Calculated properties

## ordered Hf0.5Zr0.5O2 (Pc), fluorine-on-oxygen substitution neighboring an yttrium-on-hafnium substitution, polar orthorhombic phase, Hf and Zr in alternate (001) planes, charge +1, spin 1/2, on the O site with 2 Hf and 1 Zr at a mean 2.11 Å, about C1 symmetry, nucleus: Zr with 7 O at 2.09 to 2.26 Å, 2.12 Å from the atom with the most spin
DFT-HSE06 results
remark: a lower, rearranged state exists; the isotropic part is numerically unsure by about 3 MHz; the isotropic part lacks core polarization
⁹¹Zr principal hyperfine coupling constant of smallest magnitude: 10.6 MHz
intermediate-magnitude principal value of the ⁹¹Zr hyperfine tensor: 10.6 MHz
largest-magnitude principal value of the ⁹¹Zr hyperfine tensor: 11.7 MHz